DFT results

crystal  case  functional  remark  (+2/+1) charge transition level above the VBM of amorphous InGa₃Zn₂O₈ [eV]
tin on the gallium site with added hydrogen near the interface of a-Al₂O₃ on a-InGa₃Zn₂O₈  6.3 Å deep in a-InGa₃Zn₂O₈, measured from interface 1  TASK  one site in one model; one charge is only metastable; includes a wider rearrangement of the stack; its depth differs with its charge; the same calculation in HSE06 missed its lab check  3.97
near-interfacial V_O in an amorphous HfO₂/InGa₃Zn₂O₈ bilayer, both layers amorphous  0.7 Å deep in a-InGa₃Zn₂O₈, measured from interface 1  r²SCAN  one site in one model; one charge is only metastable; a nearby site is lower; a lower state of another sort isn't counted; includes a wider rearrangement of the stack; a lower structure may be missing; the same calculation in HSE06 missed its lab check  2.78